r²SCAN+rVV10 gives Ge<sub>4</sub>Se<sub>3</sub>Te in Pm, No. 6 a hole mass (harmonic mean over directions) of 0.363 m_e.
r²SCAN+D3(BJ) predicts that C<sub>3</sub>H<sub>5</sub>NS<sub>2</sub> in P-1, No. 2 (at p = 1.5 GPa) has a hole mass (harmonic mean over directions) of 1.090 m_e.
HSE06+D3(BJ) predicts that C6N6O3 in P21 (remark: doubtful) has a hole mass (harmonic mean over directions) of 4.982 m_e.
rev-vdW-DF2 predicts that CaAgTeI in R-3m, No. 166 has a hole mass (harmonic mean over directions) of 0.502 m_e.
LAK gives Al<sub>2</sub>AsSb in R3m, No. 160 a hole mass (harmonic mean over directions) of 0.267 m_e.
DFT (PBEsol) gives Ca<sub>2</sub>PI in P3m1, No. 156 (remark: doubtful) a hole mass (harmonic mean over directions) of 1.135 m_e.
TASK predicts that CdZn4Se5 in I-4m2 has a hole mass (harmonic mean over directions) of 0.350 m_e.
DFT (PBEsol) gives Pb4ZnSeTe4 in R3m a hole mass (harmonic mean over directions) of 0.464 m_e.
DFT (r2SCAN) predicts that W3CrO12 in Cm (at 20 GPa) (remark: doubtful) has a hole mass (harmonic mean over directions) of 1.545 m_e.
rVV10 predicts that C<sub>20</sub>H<sub>28</sub>Br<sub>2</sub>O<sub>4</sub> in P2<sub>1</sub>/c, No. 14 (at p = 2 GPa) (remark: doubtful) has a hole mass (harmonic mean over directions) of 3.486 m_e.
DFT (PBEsol) gives In2Ge2O7 in Fd-3m (-0.75% biaxial strain in the (111) plane) a hole mass (harmonic mean over directions) of 1.815 m_e, an energy relative to the unstrained cell of 1.194 meV/atom and a mean in-plane stress, positive in tension of -2.216 GPa.
DFT (r2SCAN) predicts that Na2CdSiSe4 in I-42m has a hole mass (harmonic mean over directions) of 1.119 m_e.
r²SCAN+D3(BJ) gives C<sub>4</sub>H<sub>9</sub>NO<sub>4</sub>Se in Pc, No. 7 a hole mass (harmonic mean over directions) of 2.260 m_e.
WC predicts that ZrTi<sub>3</sub>O<sub>8</sub> in Pm, No. 6 (-2.4% [010] uniaxial strain) has a hole mass (harmonic mean over directions) of 1.596 m_e.
DFT (r2SCAN) gives BaOsGeO<sub>6</sub> in P-31c, No. 163 (remark: doubtful: the gap is so narrow that the bands may be inverted) a hole mass (harmonic mean over directions) of 1.966 m_e.
DFT (r2SCAN) gives Sr<sub>3</sub>CaMg<sub>4</sub>O<sub>8</sub> in Pm, No. 6 a hole mass (harmonic mean over directions) of 1.219 m_e.